According to harmonic transition-state theory on RPBE//rev-vdW-DF2, the elementary step Al(CH3)I* + * → AlI* + CH3* on Al-terminated Al3Ta(110) (remark: the saddle has no imaginary mode on a rigid slab; the surface itself rearranges) has a base-10 logarithm of the forward reaction rate constant in s⁻¹ at 200 °C of 2.9, a base-10 logarithm of the forward reaction rate constant in s⁻¹ at 300 °C of 4.5 and a base-10 logarithm of the forward reaction rate constant in s⁻¹ at 400 °C of 5.6.
According to LDA, V/N co-substituted polar orthorhombic Hf0.5Zr0.5O2, V at 6.25% of the cation sublattice and N at 3.12% of the anion sublattice (stress-free, one quasi-random Hf15Zr15V2O62N2 cell, uniform polarization reversal through the tetragonal structure) (remark: the same calculation in r2SCAN+rVV10 missed its lab check; real films switch at far lower fields) has an intrinsic coercive field for forward switching, from the steepest slope of the energy path of 11.6 MV/cm and an intrinsic coercive field from max. dE/dP along the path, backward switching of 16.7 MV/cm.